DFT results

Within HSE06, the (1 0 -1) facet of Bi5Nb2O12 (C2/m, #12) (O-terminated, with O and Bi beneath, from the bulk band edges) is found to have an ionization energy of 3.89 eV.

The (011) surface of Ag2SiO3 (P212121) (ending in half a plane of Ag over Ag, from the bulk band edges) was studied in r²SCAN, where its ionization energy equals 5.43 eV.

Within r²SCAN+U, the (1 -1 1) facet of AgF6Mo (P-1, #2) (F-terminated, with 2 F beneath, from the bulk band edges) is found to have an ionization energy of 6.96 eV.

The (001) surface of SnGe2Si (I-42d) (ending in half a plane of Ge over SnSi, from the bulk band edges) was studied in HSE06, where its ionization energy equals 4.68 eV.

Within r²SCAN+rVV10, the (0 1 0) facet of ordered Mg0.25Hg0.75Te (Pmn2_1, #31) (MgHgTe2-terminated, with Hg2Te2 beneath, from the bulk band edges) is found to have an ionization energy of 5.25 eV.

The (111) surface of Lu2Ti2O7 (C2/m) (ending in O over O and Lu, from the bulk band edges) was studied in r²SCAN, where its ionization energy equals 6.58 eV.

The (100) surface of CuAl2AsSe2 (I-4m2) (ending in CuAl2AsSe2 over CuAl2AsSe2, from the bulk band edges) was studied in r²SCAN, where its ionization energy equals 5.06 eV.

The (0 0 1) facet of tetragonal double perovskite CdO6Sr2W (O-terminated, with 2 Sr beneath, from the bulk band edges) was studied in r²SCAN, where its ionization energy equals 4.53 eV.

Within r²SCAN, the (11-20) facet of AgLa3S7Si (P6_3, #173) (La-terminated, with S, La and 2 S beneath, from the bulk band edges) is found to have an ionization energy of 4.44 eV.

Within r²SCAN+rVV10, the (1 1 0) facet of K3SbSe3 (P2_13, #198) (K-terminated, with Se and 2 Se beneath, from the bulk band edges) is found to have an ionization energy of 3.56 eV.

Within r²SCAN, the (1 0 -1) facet of AuO8PtS2 (C2/m, #12) (O-terminated, with 3 O beneath, from the bulk band edges) is found to have an ionization energy of 7.39 eV.

The (0001) facet of 1T-HfSe2 (Se-terminated, with Hf beneath, from the bulk band edges) was studied in HSE06, where its ionization energy equals 6.06 eV.

The (0 0 1) facet of IrO4Sr (C2/c, #15) (O-terminated, with O and SrIr beneath, from the bulk band edges) was studied in HSE06, where its ionization energy equals 7.37 eV.

Within HSE06, the (0 1 0) facet of Ba2Sb4Sr3 (P2_1/c, #14) (Ba-terminated, with Sr beneath, from the bulk band edges) is found to have an ionization energy of 2.74 eV.

Within r²SCAN+rVV10, the (1 0 0) facet of Ba6SSe3Te2 (C2/m, #12) (Ba2TeSe-terminated, with Ba2SeS beneath, from the bulk band edges) is found to have an ionization energy of 4.72 eV.

Within HSE06, the (10-14) facet of Ba2HN (R-3m, #166) (Ba-terminated, with NH beneath, from the bulk band edges) is found to have an ionization energy of 2.70 eV.

Within HSE06, the (01-12) facet of Ca2O16Zr7 (R-3, #148) (O-terminated, with O, O, Zr and Ca beneath, from the bulk band edges) is found to have an ionization energy of 8.12 eV.

The (2 0 -1) facet of Cd(H2PO3)2·H2O (P-1, #2) (terminated by O (out of HO), with H (out of HO) and CdH2PO3 beneath, from the bulk band edges) was studied in HSE06, where its ionization energy equals 8.77 eV.

The (1 0 1) facet of anti-Ruddlesden–Popper As2Ca4O (Ca-terminated, with As beneath, from the bulk band edges) was studied in HSE06, where its ionization energy equals 3.24 eV.

Within HSE06, the (013) surface of CoMoTeO6 (P21212) (ending in half a plane of O over half a plane of Te, O (out of CoO2), half a plane of O, Mo, O, O, half a plane of O, CoO (out of CoO2), half a plane of Te, CoO2, half a plane of O and Mo, from the bulk band edges) is found to have an ionization energy of 6.96 eV.

Within r²SCAN, the (0 0 1) facet of CuF4K2 (Cmce, #64) (F-terminated, with K2CuF2 beneath, from the bulk band edges) is found to have an ionization energy of 5.68 eV.

Within r²SCAN, the (1 0 1) facet of Ba2O7P2 (Pnma, #62) (Ba-terminated, with BaO2 and PO3 beneath, from the bulk band edges) is found to have an ionization energy of 4.37 eV.

Within HSE06, the (-1 1 1) facet of CrF8In2Ti (P-1, #2) (F-terminated, with F and F beneath, from the bulk band edges) is found to have an ionization energy of 5.51 eV.

Within r²SCAN, the (0 2 1) facet of F6MgNb (C2/m, #12) (terminated by a half-occupied layer of F, with a half-occupied layer of Mg, F, a half-occupied layer of F and Nb beneath, from the bulk band edges) is found to have an ionization energy of 5.47 eV.

Within r²SCAN, the (0 0 1) facet of Cu2Ga2S3Te (C2, #5) (S-terminated, with Ga beneath, from the bulk band edges) is found to have an ionization energy of 5.46 eV.

The (1 0 1) facet of AgCuGa2Se4 (I-4, #82) (Cu-terminated, with Se beneath, from the bulk band edges) was studied in r²SCAN, where its ionization energy equals 5.21 eV.

Within r²SCAN+rVV10, the (1 0 -4) facet of Ba2GeS2Te2 (P2_1/m, #11) (terminated by Ba0.5Te0.5 (out of Ba2GeS2Te2), with a half-occupied layer of Ba2GeS2Te2, Ba1.5GeTe1.5S2 (out of Ba2GeS2Te2) and Ba2GeS2Te2 beneath, from the bulk band edges) is found to have an ionization energy of 3.52 eV.

The (100) surface of ZnTa2O6 (P42/mnm) (ending in 3 O over ZnTa2, from the bulk band edges) was studied in HSE06, where its ionization energy equals 8.73 eV.

Within HSE06, the (1 0 0) facet of cubic perovskite BaO3Ti (TiO2-terminated, with BaO beneath, from the bulk band edges) is found to have an ionization energy of 7.70 eV.

The (1 0 1) facet of BF4Tl (Pnma, #62) (Tl-terminated, with 2 F beneath, from the bulk band edges) was studied in r²SCAN, where its ionization energy equals 7.54 eV.

Within HSE06, the (0 0 1) facet of Bi2La4S9 (Pnma, #62) (S-terminated, with Bi beneath, from the bulk band edges) is found to have an ionization energy of 5.29 eV.

Within HSE06, the (1 3 0) facet of AgO5PSn (C2/c, #15) (terminated by 2 O, with 2 O and O beneath, from the bulk band edges) is found to have an ionization energy of 7.46 eV.